formula, symmetry, system, functional, remark, energy difference ΔE with respect to the unstrained lattice [meV/atom]
Nb2TiWO8, Cm, +1.5% uniaxial strain along [001], r2SCAN, doubtful, -10.93